First-principles data

crystal & case & functional & remark & log10 k_des (s⁻¹) at 200 °C & log10 k_des (s⁻¹) at 300 °C & log10 k_des (s⁻¹) at 400 °C \\
\hline
RhF4 adsorbed on Rh(111) & - & detailed balance with unit sticking on rev-vdW-DF2 & this method missed its lab check on binding energies & -23.8 & -16.6 & -11.6 \\
Al(CH3)Cl2 adsorbed on Al-terminated Al3Ta(110) & - & detailed balance with unit sticking on rev-vdW-DF2 & this method missed its lab check on binding energies & -3.6 & 0.0 & 2.5 \\
adsorbed SiClI₃ on Si-terminated C54-TiSi₂(111) & - & detailed balance with unit sticking on r2SCAN+rVV10//rev-vdW-DF2 & the same calculation in rev-vdW-DF2 missed its lab check on binding energies & 10.7 & 11.7 & 12.5 \\
BH₃ on Mo(110) & - & detailed balance with unit sticking on optB88-vdW//rev-vdW-DF2 & the same calculation in rev-vdW-DF2 missed its lab check on binding energies & -12.8 & -7.6 & -4.0 \\
SiClF₃ adsorbed on Si-terminated t-MoSi₂(112) & - & detailed balance with unit sticking on rev-vdW-DF2 & this method missed its lab check on binding energies & 13.2 & 13.5 & 13.7 \\
HCl adsorbed on Si-terminated t-WSi₂(112) & - & detailed balance with unit sticking on optB88-vdW//rev-vdW-DF2 & the same calculation in rev-vdW-DF2 missed its lab check on binding energies & 11.2 & 11.6 & 11.9 \\
adsorbed SiHCl₃ on the silicon-terminated (210) surface of TiSi (indexed with b < c < a) & - & detailed balance with unit sticking on r2SCAN+rVV10//rev-vdW-DF2 & the same calculation in rev-vdW-DF2 missed its lab check on binding energies; some starts fell apart, so it may be short-lived & 2.4 & 4.8 & 6.5 \\
Co(Me-amd)2 adsorbed on Al/Co-terminated CoAl(110) & Me-amd: N,N'-dimethylacetamidinate & detailed balance with unit sticking on r2SCAN+rVV10//rev-vdW-DF2 & the same calculation in rev-vdW-DF2 missed its lab check on binding energies; may be bound too weakly, as this method favours another spin; the slab's lower magnetic state isn't used & -16.3 & -9.2 & -4.3 \\
1,3-cyclohexadiene on the Ir(111) surface & chd: 1,3-cyclohexadiene & detailed balance with unit sticking on rev-vdW-DF2 & this method missed its lab check on binding energies & -7.9 & -3.2 & 0.0 \\
SiHCl₃ adsorbate on the Co/Si-terminated CoSi(100) facet & - & detailed balance with unit sticking on rev-vdW-DF2 & this method missed its lab check on binding energies; a pose with a barely broken bond is lower; some starts fell apart, so it may be short-lived & 4.6 & 6.6 & 8.0 \\
Si-terminated PtSi(011) slab (axes b < a < c) carrying adsorbed H₂O & - & detailed balance with unit sticking on optB88-vdW//rev-vdW-DF2 & the same calculation in rev-vdW-DF2 missed its lab check on binding energies & 10.7 & 11.5 & 12.0 \\
SiBrCl₃ adsorbate on Mo₃Si(110), Si-terminated & - & detailed balance with unit sticking on rev-vdW-DF2 & this method missed its lab check on binding energies; an adsorbed state has a lower form, perhaps behind a barrier & 11.7 & 12.4 & 12.9 \\
Al(Me-amd)Cl2 adsorbed on Al-terminated RuAl(100) & Me-amd: N,N'-dimethylacetamidinate & detailed balance with unit sticking on rev-vdW-DF2 & this method missed its lab check on binding energies & -4.1 & 0.1 & 3.1 \\
Ta((CH3)3CN)(N(CH3)2)3 adsorbed on N-terminated ε-TaN(10-11) & - & detailed balance with unit sticking on optB88-vdW//rev-vdW-DF2 & the same calculation in rev-vdW-DF2 missed its lab check on binding energies; some starts fell apart, so it may be short-lived & -22.0 & -14.2 & -8.8 \\
CH₃NCCH₂ adsorbed on the (010) surface of ScSi with mixed Sc/Si termination (lattice parameters c < a < b) & - & detailed balance with unit sticking on rev-vdW-DF2 & this method missed its lab check on binding energies & -10.6 & -5.6 & -2.1 \\
CHCCHCHCCH on Ru(101̄1) & - & detailed balance with unit sticking on rev-vdW-DF2 & this method missed its lab check on binding energies & -52.6 & -39.9 & -31.0 \\